[rev-vdW-DF2] HfGe5N8 (R-3m): hole mass (harmonic mean over directions) = 0.309 m_e
[r2SCAN] SiC (I-4m2): energy of formation = 0.40 eV per atom [observed: SiC (β, cubic, F-43m): formation enthalpy -65.3 kJ/mol, or -0.338 eV/atom (298 K)]
[MACE-MPA-0 (machine-learned potential)] ordered Hf0.25Zr0.75N (P4/mmm, tetragonal): volume = 12.1 Å³ per atom
[r2SCAN] α-B (R-3m, rhombohedral), +1.5% [1-100] uniaxial strain: lowest optical phonon at the zone centre (negative if imaginary) = 485.9 cm⁻¹
[r2SCAN] CsCl-type RuAl: density of states within about 0.2 eV of the Fermi level = 0.760 states/eV per atom, mean Fermi velocity = 5.822 10⁵ m/s
[PET-OMAD-S (machine-learned potential)] zinc-blende HgSe (F-43m), +1.5% biaxial strain in the (001) plane: energy relative to the unstrained cell = 1.373 meV/atom, mean in-plane stress, positive in tension = 0.503 GPa
[HSE06] LaGaO3 (lanthanum gallium oxide) (I4/mcm, tetragonal), at the lattice parameters of LaAlO3: theoretical smallest direct gap = 5.131 eV [observed: unstrained LaGaO3 (orthorhombic perovskite, Pnma): band gap 4.4 eV]
[MACE-MPA-0 (machine-learned potential)] MgCd2ZnO4 (Pmmm) (remark: without LO-TO splitting): top optical phonon = 507 cm⁻¹
[PET-OMat-S (machine-learned potential)] ordered Zr0.5Ti0.5WSi2 (Pmm2, orthorhombic): volume = 15.8 Å³ per atom
[PET-MAD-S 1.6 (machine-learned potential)] Pb2ZrTiO6 (Pmm2), +2.4% biaxial strain in the (010) plane: energy relative to the unstrained cell = 8.593 meV/atom, mean in-plane stress, positive in tension = 3.895 GPa
[r2SCAN] hcp Hf (P63/mmc): density of states within about 0.2 eV of the Fermi level = 0.664 states/eV per atom
[MACE-MPA-0 (machine-learned potential)] intermetallic WCoCuAl (Pmm2, orthorhombic) (remark: doubtful: it relaxed to a cell whose proportions differ from the given one's by over 8%): shear modulus (Hill average) = 75.39 GPa, Young's modulus (Hill average) = 202.9 GPa, Poisson's ratio (Hill average) = 0.345, longitudinal speed of sound in a polycrystal = 5.486 km/s, transverse speed of sound in a polycrystal = 2.666 km/s, elastic Debye temperature = 378.9 K